PBEsol ΔSCF on r2SCAN+rVV10 geometries gives a Cl atom (bonded to Si, and to Hf of the surface) of intact adsorbed SiMe3Cl on amorphous HfO₂ with 6.7 F atoms/nm² (adsorbed at a surface density of 0.84 × 10¹⁴ per cm²) (remark: its lab check passed, but had no case like this; one small patch, and a learned potential made the glass; the surface is metastable, as it has a lower form) a core-level Cl 2p3/2 binding energy (from the vacuum level of the adsorbate-free surface, calibrated to one measured line) of 205.68 eV.